DFT results

Calculations on an O atom (bonded to 3 In and 1 Zn at 1.96 to 2.34 Å) in a-InGaZnO<sub>4</sub> (cooling rate 270 K/ps) (defect-free, melt-quenched sample 1) with HSE06 on r2SCAN geometries (remark: such values missed their lab check; a learned potential made the glass) yield a ¹⁷O C_Q of -3.63 MHz.